compound & space group & functional & DOS within ~0.2 eV of E_F [states/eV per atom] & arithmetic mean of the Voigt and Reuss shear moduli [GPa] & Hill Young's modulus E_H [GPa] & elastic stiffness coefficient c11 [GPa] & elastic stiffness coefficient c12 [GPa] & elastic stiffness coefficient c13 [GPa] \\
\hline
SnSi3C2Ge2 & No. 156 & PBEsol & 0.134 & 61.71 & 154.8 & 173.0 & 66.83 & 52.62 \\